{"formula": "Au7AgCoSn3", "sg": "Imm2", "xc": "HSE06", "computed E_gap [eV]": 0.00}
{"formula": "dithallium selenide", "sg": "P-3m1", "xc": "optPBE-vdW", "remark": "doubtful: so small a gap may close between the k-points", "computed E_gap [eV]": 0.03}
{"formula": "Ca₄Ni₄Al", "sg": "C2/m", "case": "under biaxial strain of +1.5% in the (010) plane", "xc": "PBEsol", "computed E_gap [eV]": 0.00}
{"formula": "Ge₂Bi₂Te₅", "sg": "Cm", "case": "under biaxial strain of -0.8% in the (100) plane", "xc": "LDA", "computed E_gap [eV]": 0.17}